DFT results

CH3CH(CH3)OH adsorbed on Si/Ti-terminated Ti5Si3(0001) was studied in detailed balance with unit sticking on RPBE//rev-vdW-DF2 (remark: the same calculation in rev-vdW-DF2 missed its lab check on binding energies; the program warned about an electronic state), where its log10 of the desorption rate constant in s⁻¹ (200 °C) equals 12.0, its log10 of the desorption rate constant in s⁻¹ (300 °C) equals 12.7 and its log10 of the desorption rate constant in s⁻¹ (400 °C) equals 13.2.

antipolar orthorhombic (Pbca) Hf0.5Zr0.5O2 with Li on 6.25% of the cation sites and compensating vacancies on 4.69% of the O sites (stress-free, one quasi-random Hf15Zr15Li2O61 cell) was studied in r2SCAN+rVV10, where its effective coordination number of Li equals 4.3, its mean bond length of Li equals 2.068 Å, its effective coordination number of Hf equals 6.6, its mean bond length of Hf equals 2.118 Å, its effective coordination number of Zr equals 6.5 and its mean bond length of Zr equals 2.140 Å.

Within r²SCAN, Sb hopping between interstitial positions in InP (path: the lowest for long-range travel, charge +3) is found to have a migration barrier of 0.83 eV.

interstitial O near the interface of SiO2 on the polar faces of 4H-SiC (0.3 Å into the 4H-SiC from interface 1, the Si face, (0001), of 4H-SiC against SiO2, bonded to 1 C + 1 Si at charge 0, bonded to 4 Si at charge -2) was studied in HSE06 (remark: one site in one model), where its net spin moment (charge state 0) equals 0.00 μB, its length of the O atom's shortest bond, to C (charge state 0) equals 1.437 Å and its intrinsic atomic orbital (IAO) charge of the O atom (charge state 0) equals -0.65 e.

Within HSE06 on r2SCAN geometries, an In atom (neighbours O at 2.03, 2.07, 2.15, 2.22 and 2.37 Å; nearest metal In at 3.24 Å; 2.33 Å from the defect) at an O vacancy (charge +2; the missing O was bonded to 3 In; nearest metals In at 2.3 Å, In at 2.7 Å, In at 2.8 Å, Zn at 2.9 Å and Zn at 3.0 Å) in amorphous In-Zn oxide (In:Zn = 2:1) (remark: such values missed their lab check, which had only other elements; a learned potential made the glass; includes a lasting rearrangement of the glass) is found to have a quadrupole coupling C_Q of ¹¹⁵In of -382 MHz and a field-gradient asymmetry η of 0.16.

The reaction In* + 3 F* + 3 iPrOH(g) → In vacancy + In(OiPr)3(g) + 3 HF(g) at a top In atom (originally bonded to 6 F) on (011̄2)-oriented InF₃ surface (in-plane supercell area: 1.17 nm2) was studied in ωB97M-V//r2SCAN+rVV10 (remark: r2SCAN+rVV10 missed its lab check on which materials etch), where its overall reaction energy per atom removed equals 5.70 eV.

Within harmonic transition-state theory on rev-vdW-DF2, the reaction Ir(hfac)(CO)2* → Ir(CO)2* + hfac* on Ir(211) precovered with 5.5 CH3 per nm² (1.82 nm² cell, hfac: hexafluoroacetylacetonate) (remark: this method missed its lab check on clean surfaces' barriers; may be too fast, as any rise to the separated fragments isn't counted) is found to have a log10 of the forward rate constant in s⁻¹ (200 °C) of 8.0, a log10 of the forward rate constant in s⁻¹ (300 °C) of 8.9, a log10 of the forward rate constant in s⁻¹ (400 °C) of 9.5 and a log10 of the reaction probability per collision from the gas (300 °C, if the layer doesn't block it) of 0.0.

Re diffusion by exchange with a vacancy in MoP (P6̄m2) (substitutional on the Mo site, paired with V_Mo) was studied in r²SCAN, where its Bader charge of Re (in the lowest state) equals 0.39 e, its magnetic moment of Re (in the lowest state) equals 0 μB, its relaxation volume (in the lowest state) equals -4.4 Å³ and its shortest Re-P distance (in the lowest state) equals 2.43 Å.

an isolated Fe adatom at the A step of stepped Pt(111) (square microfacet) was studied in RPBE (remark: the same calculation in r2SCAN+rVV10 missed its lab check on barriers), where its hopping barrier on the upper terrace equals 0.189 eV, its hopping barrier along the step's foot equals 0.748 eV, its barrier for descending the step by a hop, from its upper edge equals 0.491 eV, its Ehrlich-Schwoebel barrier by a hop (descent saddle less terrace saddle) equals 0.211 eV, its barrier for descending the step by exchange, from its upper edge equals 0.288 eV and its Ehrlich-Schwoebel barrier by exchange (descent saddle less terrace saddle) equals 0.008 eV.

Within PBEsol, Cu(Si) in 4H-SiC (polytype: 4H, site: Si (hexagonal), charge: -2, unpaired electrons: 1) (remark: rough, as its electronic state depends on the k-points) is found to have a distance from Cu to C (the 3 nearest C) of 2.01 Å and a distance from Cu to C (the 4th nearest C) of 2.01 Å.

Within r2SCAN+rVV10, the band of the symmetric C-H stretch of CH3 bonded to N (one mode per cell) at the reacting site after the step SiMe3(NMe2) → SiMe3* + NMe2* on clean monoclinic ZrO₂(1̄11) surface (slab model with a cell area of 1.3 nm²) (remark: not checked against measurements; the product may have lower forms) is found to have an infrared intensity (per cell, field normal to the surface) of 14 km/mol.

Within LAK on r2SCAN geometries, a Ga atom (bonded to 5 O at 1.90 to 2.02 Å) in amorphous indium gallium oxide with an atomic In:Ga ratio of 1:5 (pristine, quenched model 5) (remark: such values missed their lab check; a learned potential made the glass) is found to have a quadrupole coupling C_Q of ⁷¹Ga of 14.4 MHz.